Calculated properties

| Crystal | Symmetry | Method | Result |
|---|---|---|---|
| O<sub>8</sub>Pb<sub>6</sub>Ti | P2<sub>1</sub> | DFT (r2SCAN) | shear modulus μ 10 GPa; Young's modulus (Y) 25 GPa |
| LaMoO<sub>6</sub>SrV | P2<sub>1</sub> | DFT (r2SCAN) | volumetric mass density 6.33 g/cm3; energy above the convex hull of competing phases 26 meV/atom; cohesive energy per atom 6.26 eV atom⁻¹ |
| CoGa<sub>2</sub>V | Pnma | DFT (r2SCAN) | K<sub>0</sub> 117 GPa |
| Ba<sub>3</sub>SSn | Pnma | hybrid DFT (HSE06) | theoretical E<sub>g</sub> (direct) 1.07 eV |